{"compound": "amorphous In-Ga-Zn-O (In:Ga:Zn = 1:3:6)", "system": "Zn atom (neighbours O at 1.88, 1.93 and 2.00 Å; nearest metal Zn at 2.63 Å; 1.56 Å from the defect) at an O vacancy with one H 4.0 Å away (charge 0; as H on metal; the missing O was bonded to 1 Ga and 3 Zn; the metals nearest to the vacant site are Zn at 1.6 Å, Zn at 1.7 Å, Zn at 1.8 Å, Zn at 3.5 Å and Zn at 3.5 Å)", "method": "r²SCAN", "remark": "a learned potential made the glass; this form is never the stable one in HSE06", "net s spin on the atom (in its PAW sphere) [electrons]": 0.012, "net p spin on the atom (in its PAW sphere) [electrons]": 0.034, "net d spin on the atom (in its PAW sphere) [electrons]": 0.030}
{"compound": "hydroxylated α-cristobalite SiO2(101) (single silanols, 4.9 OH/nm²)", "system": "band of the antisymmetric deformation of CH3 bonded to Si (6 modes per cell) at the reacting site before the step O-SiMe3* + ZnEt2 → O-ZnEt* + SiMe3Et (earlier: SiMe3(NMe2) binds at O-H and loses NMe2 as HNMe2), 1.6 nm² cell", "method": "r²SCAN+rVV10", "remark": "not checked against measurements", "infrared intensity (per cell, field normal to the surface) [km/mol]": 9.0}
{"compound": "Al(CH3CH(CH2)CH3)2Cl surface species on the Al-terminated (100) facet of NiAl", "method": "RPBE//rev-vdW-DF2", "remark": "the same calculation in rev-vdW-DF2 missed its lab check", "adsorption energy (negative if bound) [eV]": -0.72, "formation energy (against Al(s), CH4(g), HCl(g) and H2(g)) [eV]": 4.53}
{"compound": "fluorinated α-Al2O3(0001) with 15.3 F/nm²", "system": "ligand transfer F* + AlCl(CH3)2 → CH3* + AlFCl(CH3), which hands CH3 to a top Al atom (originally bonded to 3 O and 3 F; already with 2 CH3 in place of as many F), 1.37 nm² cell", "method": "RPBE//r²SCAN+rVV10", "remark": "not checked against measurements", "adsorption energy before reaction (negative if bound) [eV]": 0.21}
{"compound": "short-circuited Pt(111)/wurtzite AlN(0001)/Pt(111) capacitor", "system": "8 cation planes thick, fcc Pt strained to fit the film, abrupt single-domain model, with 2/3 N added for each outermost cation at its top interface, at the bottom electrode", "method": "LDA on r²SCAN+rVV10 geometries", "remark": "the same calculation in r2SCAN+rVV10 missed its lab check; an electrode reconstructed; includes any change in the interface's bonding", "change in the electron barrier on polarization switching (pointing away from the electrode minus toward it) [eV]": 0.05}
{"compound": "Ir(acac)(CO)2* → Ir(acac)(CO)* + CO* on Ir(111) with 11.2 Al per nm² preadsorbed", "system": "1.61 nm² cell, acac: acetylacetonate", "method": "harmonic transition-state theory on rev-vdW-DF2", "remark": "this method missed its lab check on clean surfaces' barriers; the surface itself rearranges; the search may have missed a lower arrangement of the layer; a lower path, on which other bonds change too, may exist; DFT didn't follow the whole path; may be too fast, as any rise to the separated fragments isn't counted", "log10 of the reaction probability per collision from the gas (300 °C)": 0.0}
{"compound": "amorphous Ga-Zn-O with Ga:Zn = 1:5", "system": "Zn atom (bonded to 4 O; 2.43 Å from the defect) at an O vacancy (charge 0; the missing O was bonded to 4 Zn; nearest metals Zn at 1.5 Å, Zn at 1.5 Å, Zn at 1.9 Å, Zn at 2.4 Å and Zn at 3.4 Å)", "method": "r²SCAN", "remark": "not checked against measurements; a learned potential made the glass; with the core hole its sign may differ", "initial-state Zn 1s binding-energy shift (relative to its element's mean in the defect-free film) [eV]": 0.32, "initial-state Zn 1s binding-energy shift (relative to the same atom without the defect) [eV]": 0.34}
{"compound": "amorphous InGaZnO4 with 6.9 OH per nm²", "system": "reaction O-H* + O-TaCl4* → (O)2TaCl3* + HCl (later ligand exchange; following O-H* + TaCl5 → O-TaCl4* + HCl; the grafted Ta is bonded to one O and one OH of the surface), 1.16 nm² cell", "method": "HSE06-D3(BJ)//r²SCAN+rVV10", "remark": "one patch of a glass that a learned potential made", "lowest unoccupied level of the slab (after the step, with any gaseous product gone, relative to vacuum) [eV]": -4.48}
{"compound": "bare WC(0001), ending in W", "system": "ordered monolayer of the thiol C6H6S (R-SH → RS* + ½ H2, R = phenyl), 3.9 molecules per nm², 2 per cell", "method": "optB88-vdW on rev-vdW-DF2 geometries", "remark": "not checked against measurements; noisy by about 0.05 eV", "work function of the uncoated surface [eV]": 5.10}
{"compound": "gas-phase dissociative electron attachment e⁻ + W(C2Me2)(CO)5 → W(CO)5⁻ + MeC≡CMe", "system": "C2Me2: 2-butyne", "method": "r²SCAN-D4//ωB97X-D3(BJ)", "remark": "not checked against measurements", "thermochemical threshold energy at 0 K [eV]": -1.03}
{"compound": "ZnTe (F-43m) with Cu replacing 3.12% of the Zn atoms (5.6×10²⁰ cm⁻³)", "system": "periodic array of neutral dopants, at the undoped r2SCAN+rVV10 lattice", "method": "r²SCAN", "remark": "the same calculation in HSE06 missed its lab check", "change from spin-orbit coupling in the optical effective mass (undoped host with as many holes in rigid bands) [%]": 13}
{"compound": "CH3CH(a) → CH2CH(a) + H(a) on the Al-terminated (10-11) face of Ni2Al3", "method": "RPBE//rev-vdW-DF2", "remark": "not checked against measurements", "reaction energy (each species adsorbed separately) [eV]": 0.44}
{"compound": "the gas-phase reaction Hf(NEtMe)(OMe)3 → Hf(OMe)3 + NEtMe", "method": "a collision-limit estimate on r²SCAN-D4//PBE0-D3(BJ)", "remark": "not checked against measurements", "log10 of an upper bound on the high-pressure rate constant in s⁻¹ (200 °C)": -18.1, "log10 of an upper bound on the high-pressure rate constant in s⁻¹ (300 °C)": -11.4, "log10 of an upper bound on the high-pressure rate constant in s⁻¹ (400 °C)": -6.6}
{"compound": "the reaction Rh(EtCp)(chd)* → Rh(cyclo[CH2CHCHCHCHCH])(EtCp)* + H* on Rh(211) precovered with 11.2 H per nm²", "system": "1.78 nm² cell, chd: 1,3-cyclohexadiene", "method": "rev-vdW-DF2", "remark": "this method missed its lab check on clean surfaces' barriers; the barrier may be far too high, as the path may not begin at the reactant's lowest pose; only an estimate, as no saddle converged; further bonds break past the saddle", "activation barrier from the adsorbed reactant [eV]": 0.96, "energy of the transition state relative to the gas-phase reactant [eV]": -1.90}
{"compound": "amorphous TiSi2O6", "system": "reaction Ti-O + NH3 → Ti-NH2 + H-O of one molecule with one Ti-O bond, at one 1.82 Å bond picked for a low transition state, with the attacked Ti bonded to 6 O, and the leaving O to 1 Si and 1 Ti at an angle of 140° to the bond", "method": "r²SCAN+rVV10", "remark": "this method missed its lab check on reaction energies; a learned potential made the glass; other bonds change too; the search is unsure in glasses with a metal; the attacked bond doesn't fully break", "free energy of reaction (each gas at 1 bar, 25 °C) [eV]": 0.01, "free energy of reaction (each gas at 1 bar, 400 °C) [eV]": 0.68, "free energy of reaction (each gas at 1 bar, 900 °C) [eV]": 1.51}
{"compound": "hafnon (hafnium silicate)", "system": "N on the O site, net spin 1 μB at charge +2 and 0 μB at charge +1, in a metastable form at charge +1", "method": "DD-r²SCAN", "remark": "one charge is never the lowest (negative U); the same atoms are lower as another defect; such values missed their lab check", "emission width at 0 K (electron capture at charge +2) [eV]": 0.64, "emission width at 0 K (hole capture at charge +1) [eV]": 0.62}
{"compound": "amorphous In-Ga-Zn oxide (In:Ga:Zn = 1:4:1)", "system": "O atom (neighbours Ga at 1.83 Å (which has 4 O), Ga at 1.90 Å (5 O), Zn at 2.20 Å (5 O)), defect-free, quenched sample 4, rearranged to a lower form, 1 eV broadening, energy scale calibrated to ZnO's measured peak", "method": "r²SCAN with a full core hole", "remark": "such values missed their lab check; a learned potential made the glass", "onset of the O K-edge absorption (where the cross-section reaches 0.25 Mb) [eV]": 532.22, "centroid of the O K-edge absorption (over 528 to 548 eV) [eV]": 538.47, "peak energy of the O K-edge absorption (1st of 3 peaks) [eV]": 534.9, "peak energy of the O K-edge absorption (2nd of 3 peaks) [eV]": 539.8, "peak energy of the O K-edge absorption (3rd of 3 peaks) [eV]": 541.5}
{"compound": "H-terminated Ge(111) (one H per surface Ge atom)", "system": "etch step (*Ge)GeF3 → *GeF + GeF2(g) (GeF2 leaving; once the site has reacted with 2 HF), 1.25 nm² cell", "method": "r²SCAN+rVV10", "remark": "so low a frequency is only rough", "lower bound on the transition state's imaginary frequency [cm-1]": 88}
{"compound": "bare (110)-oriented Mo", "system": "band of the C-H stretch of CH3 bonded to N (the lower in wavenumber of 2 such; 2 modes per cell) at the reacting site before the step NMe2* + H* → HNMe2 (earlier: HNMe2 dissociates at a bond to H), 1.1 nm² cell", "method": "PBEsol", "mean length of the stretching bonds [Å]": 1.120}
{"compound": "Cl on an outer site of S in free-standing monolayer TiS3", "method": "r²SCAN+rVV10 + SOC", "remark": "depends on the cell's size; such values missed their lab check", "transition level above valence band (0/-1) [eV]": 0.31, "transition level below conduction band (0/-1) [eV]": 0.21, "transition level relative to the vacuum level (0/-1) [eV]": -5.28}
{"compound": "Ge dangling bond backed by Si_2Ge, with added H, in the interface region of SiO2 on a strain-relaxed Si0.5Ge0.5(001) substrate", "system": "0.6 Å into the Si0.5Ge0.5 from interface 2", "method": "HISS", "remark": "one site in one model; a lower structure may be missing; the same calculation in HSE06 missed its lab check", "passivation reaction energy (negative if exothermic) exchanging atoms with H2 molecules (Fermi level at mid-gap of Si0.5Ge0.5) [eV]": -0.98}
{"compound": "monoclinic zirconia", "space_group": "P2_1/c", "system": "C on the O site, on the O site with 3 Zr neighbours at a mean 2.09 Å, net spin 1 μB at charge +5 and 0 μB at charge +4, in a metastable form at charge +4", "method": "HSE06", "remark": "it has rearranged away from the named sites; one charge is never the lowest (negative U); such values missed their lab check", "emission width at 0 K (electron capture at charge +5) [eV]": 0.55}
{"compound": "HfZrO4 (HZO)", "space_group": "Pc", "system": "complex formed by Al on the Hf site and Al on the Hf site, polar orthorhombic phase, Hf and Zr in alternate (001) planes, charge -1, spin 1/2, about C1 symmetry, nucleus: O with 1 Al at 1.86 Å, 1 Zr at 2.17 Å and 1 Hf at 2.26 Å, 2.86 Å from the atom with the most spin", "method": "HSE06", "remark": "this charge is never the stable one", "isotropic ¹⁷O hyperfine coupling a [MHz]": -6.17, "axial ¹⁷O hyperfine coupling b (A∥ = a + 2b) [MHz]": -5.46, "quadrupole coupling eQVzz/h of ¹⁷O [MHz]": 2.53, "field-gradient asymmetry η": 0.89, "net spin on the atom (in its Voronoi cell) [electrons]": 0.030, "net s spin on the atom (in its PAW sphere) [electrons]": 0.001}
{"compound": "Ru in place of Al at the NiAl(110) / 3C-SiC(111) (Si-terminated) coincidence interface", "system": "substituting on the most open Al site, one solute atom per 1.16 nm², matched at 10:14 surface cells, rotated by 10.9°, SiC strained by 1.4% and -0.6%", "method": "r²SCAN", "remark": "not checked against measurements; an idealized interface, with no sites tried inside the SiC", "segregation energy from a substitutional site in bulk NiAl (negative if bound) [eV]": -0.49}
{"compound": "solid Ti(C4H12AsClN2)(NMe2)Cl3 (C4H12AsClN2 has SMILES CN(C)[As](Cl)N(C)C)", "system": "molecular crystal, space group P21/c, 4 formula units per primitive cell", "method": "rev-vdW-DF2", "remark": "this method missed its lab check on differences between like compounds; melting and decomposition are ignored; this method overstates metal-organics' vapor pressures, on average over tenfold; this functional's sublimation energies depend on the pseudopotentials", "log10 of the vapor pressure in Pa (25 °C)": -5.5, "log10 of the vapor pressure in Pa (125 °C)": 0.1, "log10 of the vapor pressure in Pa (175 °C)": 1.9, "log10 of the vapor pressure in Pa (225 °C)": 3.3, "sublimation temperature at a vapor pressure of 1 Torr [K]": 456}
{"compound": "breaking of the Si-Ge bond in a cluster model of SiGe, SiH(OH)2-GeH3, by HF with H3O⁺ participation in the aqueous phase", "system": "3 further explicit waters, etchant at 1 mol/L, its parts already together, associative path", "method": "r²SCAN-D4/SMD//B3LYP-D4", "remark": "this method missed its lab check", "Gibbs energy of the reactant complex relative to the separated reactants (25 °C) [kJ/mol]": 22.1, "Gibbs energy of the first transition state relative to the separated reactants (Si-F forms and H transfer, 25 °C) [kJ/mol]": 66.8, "Gibbs energy of the first intermediate relative to the separated reactants (adduct, 25 °C) [kJ/mol]": 47.2, "Gibbs energy of the second transition state relative to the separated reactants (Si-Ge breaks, 25 °C) [kJ/mol]": 75.3, "Gibbs energy of the second intermediate relative to the separated reactants (with the bond broken and a new group on the center, 25 °C) [kJ/mol]": 49.8, "Gibbs energy of the product complex relative to the separated reactants (25 °C) [kJ/mol]": -90.4}
{"compound": "orthorhombic Si2N2O (disilicon dinitride oxide)", "space_group": "Cmc2_1", "system": "complex formed by P on the Si site and Al on the Si site, in its lowest form at each charge", "method": "HSE06", "remark": "the pair may not be bound; not checked against measurements", "relaxation volume (charge -2, Fermi level at the valence band top) [Å³]": 16.0, "relaxation volume (charge -2, Fermi level at the conduction band bottom) [Å³]": -2.6, "slope of the formation energy with tensile biaxial strain in the (001) plane (charge -2, Fermi level at the valence band top) [meV/%]": -282, "slope of the formation energy with tensile strain under uniaxial stress along [100] (charge -2, Fermi level at the valence band top) [meV/%]": -83}
{"compound": "amorphous Ga-Zn-O with Ga:Zn = 2:1", "system": "O atom (bonded to 2 Ga and 1 Zn; 2.92 Å from the defect) at interstitial H (charge -1; as H on metal; nearest metals Ga at 1.6 Å, Zn at 1.9 Å, Ga at 3.0 Å, Ga at 3.3 Å and Ga at 3.6 Å)", "method": "r²SCAN", "remark": "such values missed their lab check; a learned potential made the glass; usually not the lowest form at this charge; includes a lasting rearrangement of the glass", "quadrupole coupling C_Q of ¹⁷O [MHz]": 5.35, "field-gradient asymmetry η": 0.58}
{"compound": "4H-SiC(0001) with a monolayer of H bonded atop the surface Si atoms, one per Si", "system": "reaction Si-H* + InMe3 → Si-InMe2* + CH4 (ligand exchange on a hydrogen-ended surface), 0.98 nm² cell", "method": "transition-state theory on rev-vdW-DF2//r²SCAN+rVV10", "remark": "not checked against measurements; on the hexagonally stacked one of this polytype's two terraces", "log10 of the rate of crossing the barrier in s⁻¹ (from the gas at 1 Torr, per free site, 100 °C)": -17.0, "log10 of the rate of crossing the barrier in s⁻¹ (from the gas at 1 Torr, per free site, 200 °C)": -13.4, "log10 of the rate of crossing the barrier in s⁻¹ (from the gas at 1 Torr, per free site, 300 °C)": -11.1, "log10 of the rate of crossing the barrier in s⁻¹ (from the gas at 1 Torr, per free site, 400 °C)": -9.4, "log10 of the rate constant of crossing the barrier in s⁻¹ (from the adsorbed state, 100 °C)": -9.0, "log10 of the rate constant of crossing the barrier in s⁻¹ (from the adsorbed state, 200 °C)": -4.5}
{"compound": "the reaction WO2Cl2(g) + 2 H2(g) + 2/3 NH3(g) → W(s) + 1/3 N2(g) + 2 HCl(g) + 2 H2O(g)", "method": "r²SCAN+rVV10//rev-vdW-DF2", "remark": "this method missed its lab check, putting depositions too far uphill", "electronic reaction energy [eV]": 1.22, "reaction free energy with each gas at 1 bar (200 °C) [eV]": 0.87, "reaction free energy with each gas at 1 bar (300 °C) [eV]": 0.77, "reaction free energy with each gas at 1 bar (400 °C) [eV]": 0.66}
{"compound": "AlN(0001) with a 3/4 ratio of F to top-layer Al, after replacement of 1.0 N per nm² with 3 F per N", "system": "1.00 nm² cell", "method": "r²SCAN+rVV10", "remark": "a rebuilt layer, which a real surface needn't reach; the polar slab has an unscreened field", "mean Bader charge before the modification (surface Al bonded to 1 F of the added atoms) [e]": 2.52, "mean Bader charge after the modification (surface Al bonded to 1 F of the added atoms) [e]": 2.55, "mean length of the intact back bonds to F, N before the modification (surface Al bonded to 1 F of the added atoms) [Å]": 1.928, "mean length of the intact back bonds to F, N after the modification (surface Al bonded to 1 F of the added atoms) [Å]": 1.885}
{"compound": "amorphous In-Ga-O with In:Ga = 1:2", "system": "Ga atom (with a share of the trapped electrons; neighbours O at 1.88, 1.88 and 1.93 Å; nearest metal Ga at 2.78 Å; 1.5 Å from the defect) at an O vacancy (charge 0; the missing O was bonded to 2 In and 2 Ga; nearest metals Ga at 1.5 Å, In at 1.8 Å, In at 2.2 Å, Ga at 2.5 Å and Ga at 3.7 Å)", "method": "r²SCAN", "remark": "not checked against measurements; a learned potential made the glass; with the core hole its sign may differ", "initial-state Ga 1s binding-energy shift (relative to its element's mean in the defect-free film) [eV]": 0.40, "initial-state Ga 1s binding-energy shift (relative to the same atom without the defect) [eV]": 0.14}